## bare Cu(100), reaction MoCl5 → MoCl5* (between the inhibitors) at a full inhibitor layer of butanethiol (bound by BuSH → C4H9S* + ½ H2; 5.9 per nm²), less one molecule per cell,, 1.01 nm² cell, gas at 10 Pa
transition-state theory on rev-vdW-DF2//r2SCAN+rVV10 results
remark: not checked against measurements; from a constrained structure, not a true saddle; the adsorbed precursor is ionized, so this holds only at about one per cell; the inhibitors move aside, over an unknown barrier; the product can fall back, so it assumes a further step that takes 1 s; the reference layer relaxed to a lower form; the top may be a constrained point on the way into the layer; with estimated vibrations
base-10 logarithm of the per-site net rate in s⁻¹ at 250 °C, assuming no competing reactions: 1.5
base-10 logarithm of the per-site net rate in s⁻¹ at 400 °C, assuming no competing reactions: -1.3
base-10 logarithm of the per-site net rate in s⁻¹ at 550 °C, assuming no competing reactions: -3.4

## molybdenum (110) surface with an ordered (2×1) oxygen adlayer in three-fold hollows at half-monolayer coverage, reaction Hf(NMe2)4 → C8H23HfN4* + H* (by C-H scission, on the surface's metal atoms; Hf(NMe2)4 = tetrakis(dimethylamido)hafnium) at a full inhibitor layer of butanethiol (bound by BuSH → C4H9S* + ½ H2; 5.0 per nm²), less one molecule per cell,, 1.82 nm² surface unit cell, gas-phase pressure of 10 Pa
transition-state theory on r2SCAN+rVV10 results
remark: not checked against measurements; a product has no bond to the surface, and might desorb; an unconfirmed saddle; assumes that the H is carried off; the inhibitors move aside, over an unknown barrier; the reference layer relaxed to a lower form; with estimated vibrations
base-10 logarithm of the per-site net rate in s⁻¹ at 150 °C, assuming no competing reactions: -17.7
base-10 logarithm of the per-site net rate in s⁻¹ at 250 °C, assuming no competing reactions: -15.8
base-10 logarithm of the per-site net rate in s⁻¹ at 350 °C, assuming no competing reactions: -14.4

## clean (110) surface of tungsten, reaction [C4H9S]* + SiH(NMe2)3 → NMe2* + [C4H9S]SiH(NMe2)2 (SiH(NMe2)3 = tris(dimethylamino)silane) at a full inhibitor layer of butanethiol (bound by BuSH → C4H9S* + ½ H2; 6.1 per nm²), 1.48 nm² surface unit cell, gas-phase pressure of 10 Pa
transition-state theory on r2SCAN+rVV10 results
remark: not checked against measurements; from a constrained structure, not a true saddle; the final products' energy is unknown; with estimated vibrations
base-10 logarithm of the per-site net rate in s⁻¹ at 150 °C, assuming no competing reactions: -116.6
base-10 logarithm of the per-site net rate in s⁻¹ at 250 °C, assuming no competing reactions: -95.1
base-10 logarithm of the per-site net rate in s⁻¹ at 350 °C, assuming no competing reactions: -80.5

## OCH3-terminated α-cristobalite SiO2(101) (4.9 OCH3/nm²), reaction C-H* + RuO4 → C-(RuO4·H)*, 1.63 nm² surface unit cell, gas-phase pressure of 10 Pa
transition-state theory on HSE06-D3(BJ)//r2SCAN+rVV10 results
remark: r2SCAN+rVV10 missed its lab check on sticking probabilities; its electronic state is in doubt
base-10 logarithm of the per-site net rate in s⁻¹ at 150 °C, assuming no competing reactions: -5.0
base-10 logarithm of the per-site net rate in s⁻¹ at 250 °C, assuming no competing reactions: -4.2
base-10 logarithm of the per-site net rate in s⁻¹ at 350 °C, assuming no competing reactions: -3.5
base-10 logarithm of the per-site net rate in s⁻¹ at 450 °C, assuming no competing reactions: -3.1

## amorphous HfO2 with 6.7 OH per nm², reaction SiMe2(nOct)(NMe2) → SiMe2(nOct)* + NMe2* (SiMe2(nOct)(NMe2) = (dimethylamino)dimethyl(octyl)silane), 2.39 nm² cell, gas at 10 Pa
transition-state theory on HSE06-D3(BJ)//r2SCAN+rVV10 results
remark: r2SCAN+rVV10 missed its lab check on sticking probabilities; includes a rearrangement of the surface; one patch of a glass that a learned potential made; other bonds change too; the product can fall back, so it assumes a further step that takes 1 s; with estimated vibrations
base-10 logarithm of the per-site net rate in s⁻¹ at 150 °C, assuming no competing reactions: -13.6
base-10 logarithm of the per-site net rate in s⁻¹ at 250 °C, assuming no competing reactions: -11.5
base-10 logarithm of the per-site net rate in s⁻¹ at 350 °C, assuming no competing reactions: -10.2
base-10 logarithm of the per-site net rate in s⁻¹ at 450 °C, assuming no competing reactions: -10.9

## clean (0001) surface of ruthenium, reaction C4H7O2* + H2O → nPrCOOH + OH* at a full inhibitor layer of butanoic acid (bound by nPrCOOH → C4H7O2* + ½ H2; 6.3 per nm²), 1.57 nm² surface unit cell, gas-phase pressure of 10 Pa
transition-state theory on optB88-vdW//r2SCAN+rVV10 results
remark: r2SCAN+rVV10 missed its lab check on layers' densities and losses; includes a rearrangement of the surface; the saddle may be that of another motion
base-10 logarithm of the per-site net rate in s⁻¹ at 150 °C, assuming no competing reactions: -10.3
base-10 logarithm of the per-site net rate in s⁻¹ at 250 °C, assuming no competing reactions: -6.9
base-10 logarithm of the per-site net rate in s⁻¹ at 350 °C, assuming no competing reactions: -4.6
base-10 logarithm of the per-site net rate in s⁻¹ at 450 °C, assuming no competing reactions: -3.0

## H-terminated 4H-SiC(0001) (one H per surface Si atom), reaction Si-H* + MoF6 → Si-MoF5* + HF, 0.98 nm² surface unit cell, gas-phase pressure of 10 Pa
transition-state theory on rev-vdW-DF2//r2SCAN+rVV10 results
remark: this method missed its lab check on sticking probabilities; an electron probably moves on adsorption; its electronic state is in doubt; on the hexagonally stacked one of this polytype's two terraces; with estimated vibrations
base-10 logarithm of the per-site net rate in s⁻¹ at 150 °C, assuming no competing reactions: -27.8
base-10 logarithm of the per-site net rate in s⁻¹ at 250 °C, assuming no competing reactions: -22.5
base-10 logarithm of the per-site net rate in s⁻¹ at 350 °C, assuming no competing reactions: -18.9
base-10 logarithm of the per-site net rate in s⁻¹ at 450 °C, assuming no competing reactions: -16.2

## amorphous MoO3 with 4.1 OH per nm² (a model of molybdenum's native oxide), reaction [C5H5N]* + Ru(tmm)(CO)3 → [C5H5N]Ru(tmm)(CO)2* + CO (Ru(tmm)(CO)3 = tricarbonyl(trimethylenemethane)ruthenium) at a full inhibitor layer of pyridine (bound by pyridine → C5H4N* + H*; 2.0 per nm²), less one molecule per cell,, 1.46 nm² cell, gas at 10 Pa
transition-state theory on optB88-vdW//r2SCAN+rVV10 results
remark: not checked against measurements; a structure isn't fully relaxed; from a constrained structure, not a true saddle; one patch of a glass that a learned potential made; with estimated vibrations
base-10 logarithm of the per-site net rate in s⁻¹ at 150 °C, assuming no competing reactions: -19.2
base-10 logarithm of the per-site net rate in s⁻¹ at 250 °C, assuming no competing reactions: -15.6
base-10 logarithm of the per-site net rate in s⁻¹ at 350 °C, assuming no competing reactions: -13.2

## bare NiSi(010) surface, indexed in Pnma with b as the shortest axis, reaction C4H9S* → C4H9* + S* at a full inhibitor layer of butanethiol (bound by BuSH → C4H9S* + H*; 4.4 per nm²), lateral cell area: 1.13 nm²
transition-state theory on r2SCAN+rVV10 results
remark: this method missed its lab check on layers' densities and losses; a lower path may exist; the loss may only thin the layer; the product can fall back, so it assumes a further step that takes 1 s; the products may lie far above their lowest places; the slab has a lower form; with estimated vibrations
base-10 logarithm of the per-site net rate in s⁻¹ at 150 °C, assuming no competing reactions: -0.5
base-10 logarithm of the per-site net rate in s⁻¹ at 250 °C, assuming no competing reactions: -0.4
base-10 logarithm of the per-site net rate in s⁻¹ at 350 °C, assuming no competing reactions: -0.3
base-10 logarithm of the per-site net rate in s⁻¹ at 450 °C, assuming no competing reactions: -0.3

## clean TiN (100) facet, reaction Ru(acac)2(CO)2 → C12H13O6Ru* + H* (by C-H scission, with the H going to the surface's N; Ru(acac)2(CO)2 = bis(acetylacetonato)dicarbonylruthenium) at a full inhibitor layer of butanethiol (bound by BuSH → C4H9S* + ½ H2; 5.6 per nm²), less one molecule per cell,, 1.78 nm² surface unit cell, gas-phase pressure of 10 Pa
transition-state theory on r2SCAN+rVV10 results
remark: not checked against measurements; from a constrained structure, not a true saddle; its electronic state is in doubt; the final products' energy is unknown; the reference layer relaxed to a lower form; with estimated vibrations
base-10 logarithm of the per-site net rate in s⁻¹ at 150 °C, assuming no competing reactions: -53.0
base-10 logarithm of the per-site net rate in s⁻¹ at 250 °C, assuming no competing reactions: -43.9
base-10 logarithm of the per-site net rate in s⁻¹ at 350 °C, assuming no competing reactions: -37.7

## Si(100)-(2×1), with one OH and one H on each dimer, and every OH on the same side of the row, reaction Si-H* + MoCl5 → Si-Cl* + MoHCl4 at a full inhibitor layer of (dimethylamino)trimethylsilane (bound by SiMe3(NMe2) + H* → SiC3H9* + C2H7N; 3.4 per nm²), 1.18 nm² cell, gas at 10 Pa
transition-state theory on r2SCAN+rVV10 results
remark: not checked against measurements; from a constrained structure, not a true saddle; the final products' energy is unknown; with estimated vibrations
base-10 logarithm of the per-site net rate in s⁻¹ at 250 °C, assuming no competing reactions: -31.9
base-10 logarithm of the per-site net rate in s⁻¹ at 400 °C, assuming no competing reactions: -24.8
base-10 logarithm of the per-site net rate in s⁻¹ at 550 °C, assuming no competing reactions: -20.3

## a-Si3N4 with 4.3 NH2/nm² and 4.3 NH/nm², reaction N-H* + Ru(EtCp)2 → N-Ru(EtCp)* + EtCpH (Ru(EtCp)2 = bis(ethylcyclopentadienyl)ruthenium) at a full inhibitor layer of octylphosphonic acid (bound by OctPO3H2 + NH2* → PC8H18O3* + NH3; 4.3 per nm²), less one molecule per cell,, 1.16 nm² surface unit cell, gas-phase pressure of 10 Pa
transition-state theory on HSE06-D3(BJ)//r2SCAN+rVV10 results
remark: not checked against measurements; from a constrained structure, not a true saddle; its edge-sharing tetrahedra may be unusually reactive; one patch of a glass that a learned potential made; the final products' energy is unknown; the reference layer relaxed to a lower form; the slab has a lower form; with estimated vibrations
base-10 logarithm of the per-site net rate in s⁻¹ at 150 °C, assuming no competing reactions: -79.9
base-10 logarithm of the per-site net rate in s⁻¹ at 250 °C, assuming no competing reactions: -64.9
base-10 logarithm of the per-site net rate in s⁻¹ at 350 °C, assuming no competing reactions: -54.7

## a-Al2O3 slab with 7.2 surface OH per nm², reaction [C6H5N]H* + ZnEt2 → [C6H5N]ZnEt* + C2H6 (ZnEt2 = diethylzinc) at a full inhibitor layer of aniline (bound by aniline + OH* → C6H6N* + H2O; 4.5 per nm²), less one molecule per cell,, 1.11 nm² surface unit cell, gas-phase pressure of 10 Pa
transition-state theory on rev-vdW-DF2//r2SCAN+rVV10 results
remark: not checked against measurements; an unconfirmed saddle; crowded by its periodic images; one patch of a glass that a learned potential made; the separated products may be too high; the slab has a lower form; with estimated vibrations
base-10 logarithm of the per-site net rate in s⁻¹ at 150 °C, assuming no competing reactions: -14.3
base-10 logarithm of the per-site net rate in s⁻¹ at 250 °C, assuming no competing reactions: -12.0
base-10 logarithm of the per-site net rate in s⁻¹ at 350 °C, assuming no competing reactions: -10.4

## (2×1)-reconstructed Si0.5Ge0.5(100) with each dimer atom capped by one H, reaction GeCl4 → GeCl3* + Cl* (opening one of the surface's Si-Ge bonds), 1.22 nm² surface unit cell, gas-phase pressure of 10 Pa
transition-state theory on r2SCAN+rVV10 results
remark: this method missed its lab check on sticking probabilities; a lower path may exist; an upper limit; one random arrangement of the alloy; other bonds change too; the product can fall back, so it assumes a further step that takes 1 s; the product may have a lower form; with estimated vibrations
base-10 logarithm of the per-site net rate in s⁻¹ at 150 °C, assuming no competing reactions: -16.8
base-10 logarithm of the per-site net rate in s⁻¹ at 250 °C, assuming no competing reactions: -16.0
base-10 logarithm of the per-site net rate in s⁻¹ at 350 °C, assuming no competing reactions: -15.4
base-10 logarithm of the per-site net rate in s⁻¹ at 450 °C, assuming no competing reactions: -15.0

## amorphous WO3 with 4.1 OH per nm² (a model of tungsten's native oxide), reaction O-[C6H11]* + MoO2Cl2 → O-MoOCl2(O[C6H11])* at a full inhibitor layer of 3-hexyne (bound by hexyne + H* → C6H11*; 2.7 per nm²), less one molecule per cell,, 1.46 nm² cell, gas at 10 Pa
transition-state theory on rev-vdW-DF2//r2SCAN+rVV10 results
remark: not checked against measurements; one patch of a glass that a learned potential made; the product can fall back, so it assumes a further step that takes 1 s; with estimated vibrations
base-10 logarithm of the per-site net rate in s⁻¹ at 250 °C, assuming no competing reactions: -16.5
base-10 logarithm of the per-site net rate in s⁻¹ at 400 °C, assuming no competing reactions: -13.2
base-10 logarithm of the per-site net rate in s⁻¹ at 550 °C, assuming no competing reactions: -12.9

## model native oxide of Cu: Cu2O(100), bridging OH coverage 5.6 per nm², reaction O-H* + MoO2(acac)2 → O-MoO(OH)(acac)2* (MoO2(acac)2 = bis(acetylacetonato)dioxomolybdenum), 1.43 nm² surface unit cell, gas-phase pressure of 10 Pa
transition-state theory on optB88-vdW//r2SCAN+rVV10 results
remark: r2SCAN+rVV10 missed its lab check on sticking probabilities; a higher saddle may lie on the way; an unconfirmed saddle; crowded by its periodic images; from a constrained structure, not a true saddle; the product can fall back, so it assumes a further step that takes 1 s; with estimated vibrations
base-10 logarithm of the per-site net rate in s⁻¹ at 150 °C, assuming no competing reactions: -0.3
base-10 logarithm of the per-site net rate in s⁻¹ at 250 °C, assuming no competing reactions: -2.4
base-10 logarithm of the per-site net rate in s⁻¹ at 350 °C, assuming no competing reactions: -4.7
base-10 logarithm of the per-site net rate in s⁻¹ at 450 °C, assuming no competing reactions: -6.4

## hydroxylated monoclinic ZrO2(-111), with 4.5 bridging OH per nm², carrying the product of O-H* + Mo(NMe2)4 → O-Mo(NMe2)3* + HNMe2, reaction Mo(NMe2)3* + H2 → MoH(NMe2)2* + HNMe2 (with further changes of bonds), 1.33 nm² cell, gas at 10 Pa
transition-state theory on optB88-vdW//r2SCAN+rVV10 results
remark: not checked against measurements; a barrierless path may exist; a bond of the adsorbed molecule is much longer than in the gas; a structure isn't fully relaxed; includes a rearrangement of the surface; other bonds change too; the precursor's own reaction is doubtful
base-10 logarithm of the per-site net rate in s⁻¹ at 150 °C, assuming no competing reactions: -8.8
base-10 logarithm of the per-site net rate in s⁻¹ at 250 °C, assuming no competing reactions: -6.7
base-10 logarithm of the per-site net rate in s⁻¹ at 350 °C, assuming no competing reactions: -5.3
base-10 logarithm of the per-site net rate in s⁻¹ at 450 °C, assuming no competing reactions: -4.2